Calculated properties

At the HSE level, a Si atom (bonded to 3 N at 1.65 to 1.72 Å and 1 Si at 2.26 Å; 2.1 Å from the defect's centre; 5.0 Å into the amorphous Si3N4 from the interface at the N face (000-1) of GaN) at an N vacancy (charge +1; 5.1 Å into the amorphous Si3N4 from the interface at the Ga face (0001) of GaN) in a stack of GaN capped with Si3N4 on its polar surfaces (remark: one small model of the interface; includes a wider rearrangement of the stack; atoms move off their sites) shows a Si IAO charge (ground state) of 1.21 e.